Simulation summary

Calculations on a sheet of Cr4S3OBr4 (+0.5% equibiaxial in-plane strain) with LDA (remark: doubtful) yield an ionization energy of 5.69 eV.
Calculations on a sheet of InSbSTe2 with PBE (remark: doubtful) yield an ionization energy of 5.85 eV.
With HSE06@PBE, we obtain for a sheet of HfS2 (-1.5% equibiaxial in-plane strain) an ionization energy of 6.84 eV.
With PBE, we obtain for a sheet of SnZrS4 an ionization energy of 6.48 eV.